Calculated properties

LDA run on VSn2 (Fddd) (remark: doubtful: it includes the strain energy of another functional's geometry) finished: E_form = -0.08 eV/atom
r²SCAN run on ZnPb2SnS4 (C2/m) (remark: doubtful: it relaxed to a cell whose proportions differ from the given one's by over 8%) finished: E_form = -0.58 eV/atom
GGA-PBEsol run on ZnAl2Se2S2 (P-4) finished: E_form = -0.90 eV/atom
r²SCAN run on NbPdNi2Si4 (Pm) (remark: doubtful: it includes the strain energy of another functional's geometry) finished: E_form = -0.40 eV/atom